{"formula": "GaBr2", "sg": "C2/m", "xc": "HSE06+D3", "calculated band gap E_g [eV]": 3.5}
{"formula": "BaSrCl4", "sg": "R-3m", "xc": "DFT-PBEsol", "static dielectric constant": 8}